First-principles data

| Compound | Space group | System | Theory | Remark | Binding energy (positive for attraction) [eV] |
|---|---|---|---|---|---|
| Cu | Fm-3m | Ta-Cl pair (Ta on Cu's site and Cl on Cu's site), 108-site supercell, 2.48 Å apart, on lattice sites 2.53 Å apart, sharing 4 host neighbours | RPBE on rescaled r2SCAN geometries | the same calculation in r2SCAN missed its lab check on indium's pairs in Cu and Ag; the interaction reaches far, so further shells and periodic images may matter | 0.039 |
| aluminium | Fm-3m | interstitial O-O pair, 108-site supercell, O–O distance 2.34 Å, 2 shared host neighbors, each O coordinated by 4 Al | PBEsol on rescaled r2SCAN geometries | not checked against measurements; takes r2SCAN's k-mesh correction, which is too large for this functional | 0.072 |